At the SevenNet-l3i5+D3(BJ) (machine-learned potential) level, Sb2Te5 (C2/m) shows a bulk modulus K of 28 GPa.
According to PET-OMat-S (machine-learned potential), Pb4SnS5 (I4/m) has a bulk modulus K of 52 GPa.
At the SevenNet-l3i5 (machine-learned potential) level, Sc2CuAl (P4/mmm) shows a bulk modulus K of 87 GPa.
According to DFT-HSE06, Sr2CaPdAl3Ge2 (Amm2) has a bulk modulus K of 60 GPa.
At the SevenNet-l3i5+D3(BJ) (machine-learned potential) level, Sb2TeSe4 (C2/m) shows a bulk modulus K of 13 GPa.
According to PET-OMat-S (machine-learned potential), Ta4Nb (I4/m) has a bulk modulus K of 184 GPa.
According to DFT-PBEsol, Zr2PtPd (Pmn21) has a bulk modulus K of 165 GPa.
According to DFT-PBEsol, La4Si3 (I-43d) has a bulk modulus K of 54 GPa.
At the EAM (force field) level, Co2Cu3Al2 (R3m) shows a bulk modulus K of 84 GPa.
According to SevenNet-l3i5 (machine-learned potential), Ga4Al2N3P3 (R3) has a bulk modulus K of 79 GPa.
At the PET-OMat-S (machine-learned potential) level, Zr12Al5InN6 (P-62m) shows a bulk modulus K of 128 GPa.
According to MACE-MPA-0 (machine-learned potential), Mg4ZrTi3O12 (P-1) has a bulk modulus K of 176 GPa.